Q: What does ωB97X-D3(BJ) give for the gas-phase ligand exchange Al(C2H5)(CH3)2 + Zn(C2H5)2 → Al(C2H5)2(CH3) + Zn(C2H5)(CH3)?
A: The Al–C interatomic distance for the bond that reacts in the first reactant is 1.96 Å, the Mayer bond order of the reacting Al-C bond in the first reactant is 1.07, the net charge on the Al atom in reactant 1 by Hirshfeld partitioning is 0.58 e, the Zn–C bond length (reacting bond, second reactant) is 1.96 Å, the Zn-C Mayer BO (reacting bond, reactant 2) is 0.97 and the zinc partial charge in reactant 2 (Hirshfeld scheme) is 0.48 e.